| crystal | symmetry | theory | lowest optical phonon at the zone centre (negative if imaginary) [cm⁻¹] |
|---|---|---|---|
| ordered In0.8Ga0.2As0.2Sb0.8 | I-4m2 | SevenNet-l3i5 (machine-learned potential) | 30.13 |